Computed values

HSE06 hybrid DFT gives Ir4CuPd3 (space group C222) a bulk modulus B0 of 284 GPa.

r2SCAN meta-GGA gives zinc-site gold in LaZnC (space group C2/m, No. 12) (1 in 8) a substitution energy of -0.84 eV.

DFT (PBEsol) gives molybdenum-site tungsten in Mo2Cr3Fe (space group R-3m, No. 166) (1 in 8) a density of states within about 0.4 eV of the Fermi energy of 1.350 states/eV per atom.

HISS predicts that a sheet of RhGaSe3 has an IP of 6.37 eV.

HSE06 hybrid DFT predicts that a (100)-oriented surface of Ag2Al2SSe3 (space group C2, No. 5) (5.4 Å film) has a conduction band minimum below the vacuum level of 4.31 eV.

DFT (PBEsol) gives neutral oxygen at an interstitial site in TaCr3Al2C2 (space group P3m1, No. 156) (32-atom cell) (remark: doubtful: the average over energy may be far from the value at the Fermi level itself, and can even change the other way) a density of states within about 0.4 eV of the Fermi energy of 0.706 states/eV per atom.

r2SCAN meta-GGA gives Y2ZnGeN4 (space group Pm, No. 6) a lattice parameter a of 5.254 Å, a b-axis lattice constant of 3.477 Å and a unit-cell parameter c of 6.864 Å.

DFT (PBEsol) predicts that vanadium-site arsenic in A15 V3Pd (1 in 24) has a density of states within about 0.4 eV of the Fermi energy of 1.242 states/eV per atom.

DD-PBE0 predicts that ordered Sn0.125Si0.875C (space group C2, No. 5) has a computed maximum gap around the Fermi energy of 2.387 eV and a computed gap between the highest occupied and lowest unoccupied levels of 2.387 eV.

DFT (PBEsol) predicts that palladium diselenide (space group Pa-3, No. 205) has a density of states within about 0.4 eV of the Fermi energy of 0.575 states/eV per atom.

HSE06 hybrid DFT predicts that a (110)-oriented surface of LaCu2SnSb (space group P4/nmm, No. 129) (4.4 Å film) has a computed electronic band gap of 0.00 eV.

DFT (PBEsol) predicts that MnRu4Ir (space group Pm, No. 6) has a density of states within about 0.4 eV of the Fermi energy of 1.058 states/eV per atom, a spin polarization around the Fermi energy of 1.97 %, a largest local magnetic moment (spin contribution) of 1.620 Bohr magnetons and a ΔH_mix relative to MnIr5 (P2/m) and MnRu5 (P2/m) of -24.02 meV/atom.

HISS predicts that a (10-11)-oriented surface of Pd2Te3 (space group R-3c, No. 167) (8.6 Å film) (remark: doubtful: it includes the strain energy of another functional's geometry) has a γ_surf of 0.48 J m⁻².

GAM predicts that CdGa4P4S (space group Cm) has an orientationally averaged effective hole mass (harmonic average) of 0.303 m0.

OFR2 predicts that a (100)-oriented surface of Hf2PdCu2 (space group P4/mbm, No. 127) (6.8 Å film) (remark: doubtful: it includes the strain energy of another functional's geometry) has a γ_surf of 2.03 J m⁻².

r2SCAN meta-GGA predicts that neutral ruthenium on the cobalt site in MgRuCoSi (space group F-43m, No. 216) (32-atom cell) has a mean outward NN displacement Δr around the defect of 0.014 Å and a maximum host-atom displacement Δr_max of 0.030 Å.

optB88-vdW predicts that sodium on a lattice site in molybdenum (1 in 32) (remark: doubtful) has a density of states within about 0.4 eV of the Fermi energy of 0.621 states/eV per atom.

HSE06 hybrid DFT predicts that a neutral Ta vacancy in TaNi (space group P4/mmm) (32-atom cell, Ni-rich) (remark: doubtful: it includes the strain energy of another functional's geometry) has a defect formation enthalpy ΔHf of 1.71 eV.

HSE12s predicts that neutral nitrogen at an interstitial site in Pt2Cu3 (space group Pm, No. 6) (30-atom cell) has a density of states within about 0.4 eV of the Fermi energy of 0.323 states/eV per atom.

r2SCAN meta-GGA gives a (100)-oriented surface of Rb2PtAs2 (space group Cmcm, No. 63) (6.6 Å film) a conduction band minimum below the vacuum level of 0.91 eV.

PET-MAD-S 1.6 (machine-learned potential) gives Mg3RuPd2Sn3 (space group P-62m, No. 189) (remark: without LO-TO splitting) a highest Γ-point phonon frequency of 258 1/cm.

DD-r²SCANH gives barium-site cesium in barium metatitanate (space group P21/m, No. 11) (1 in 6) (remark: doubtful) a computed maximum gap around the Fermi energy of 4.330 eV. Experimentally, BaTiO3 (perovskite) has a band gap of 3.2 eV (approximate, undoped).

r2SCAN meta-GGA predicts that ScZr3O (space group Pm-3m, No. 221) has a density of states within about 0.4 eV of the Fermi energy of 0.891 states/eV per atom.

DFT (PBEsol) predicts that Hf substituting for La (next to 3 Pt) in La8IrPt5 (space group I-4) (6.25% Hf) has a density of states within about 0.4 eV of the Fermi energy of 0.829 states/eV per atom.